rev-vdW-DF2 predicts that the reaction TiCp2* → Ti(Cp)* + (Cp)* on Si/Ti-terminated C54-TiSi2(131) (axes a < b < c) has a titanium-carbon distance in the activated complex (bond being broken) of 3.44 Å, an imaginary frequency of the transition state (magnitude, rigid slab) of 61 1/cm, a Bader charge on the adsorbate in the transition state (net) of 0.08 e and a zero-point vibrational energy correction to the forward reaction barrier of 0.02 eV. HSE06 predicts that a Be–Be defect pair (Be$_{\mathrm{B}}$–Be$_{\mathrm{B}}$) in boron nitride in F$\bar{4}$3m, no. 216 (charge -1, spin 1/2, about C2v symmetry, nucleus: Be with 4 N at 1.63 to 1.69 Å, part of the defect, 1.69 Å from the atom with the most spin, mean of 2 alike) has a p-projected spin magnetization within the atom's PAW sphere of 0.021 electrons. DD-PBE0 on HSE06 geometries gives the Be–vacancy pair (V$_{\mathrm{C}}$–Be$_{\mathrm{C}}$) in carbon in Fd$\bar{3}$m, no. 227 (charge -1, spin 1/2, about Cs symmetry, nucleus: C with 4 C at 1.54 to 1.55 Å, 2.45 Å from the atom with the most spin) an isotropic ¹³C hyperfine coupling constant of 25.7 MHz, a dipolar part of the ¹³C hyperfine interaction, (A∥ − A$_{iso}$)/2 of 3.89 MHz and an atomic spin population (Voronoi partitioning) of 0.030 electrons. rev-vdW-DF2 predicts that the band of the O-H stretch of OH bonded to Si (one mode per cell) at the reacting site before the step O-SiMe3* + ZnEt2 → O-ZnEt* + SiMe3Et (earlier: SiMe3(NMe2) binds at O-H and loses NMe2 as HNMe2) on OH-terminated α-cristobalite SiO$_2$(101) with 4.9 single Si-OH groups per nm² (A$_{cell}$ = 1.6 nm²) (remark: not checked against measurements) has an IR intensity per cell with the field normal to the surface of 29 km/mol. r2SCAN with half a core hole gives an O atom (of a hydroxyl; neighbours In at 2.12 Å (which has 6 O), In at 2.17 Å (6 O), In at 2.34 Å (6 O); H at 0.998 Å; 1.0 Å from the defect) at interstitial H (charge +1; as a hydroxyl; nearest metals In at 2.4 Å, In at 2.4 Å, In at 2.7 Å, Ga at 2.7 Å and Ga at 2.9 Å) in indium gallium oxide (amorphous, 2 In per 1 Ga) (remark: such values missed their lab check; a learned potential made the glass) a ΔE$_{onset}$ (O K-edge XAS, relative to the same atom without the defect) of 2.14 eV and a centre-of-gravity shift of the O K-edge absorption spectrum with respect to the same atom in the defect-free cell of 1.60 eV. r2SCAN gives Sn migration by the interstitial mechanism in CaF2 in Fm-3m (path: the lowest for long-range travel, charge +2) (remark: depends on the cell's size; not checked against measurements) an activation barrier for hopping of 2.65 eV. r2SCAN+rVV10 predicts that the etch step *RuO3 + *F → RuO3F(g) (the Ru is an adatom, and takes F from the terrace) on Ru(10-10) with 1.1 F per nm² on its terrace (0.92 nm² cell) (remark: its electronic state is in doubt; r2SCAN+rVV10's magnetism here may be an artefact; the initial surface has a lower form; the open-shell product is less sure) has a zero-point correction to the reaction energy to the separated products of 0.01 eV. RPBE on r2SCAN geometries gives interstitial Co in ZrSi2 in Cmcm (remark: not checked against measurements) a dissolution energy of Co, referenced to bulk Co of -1.24 eV.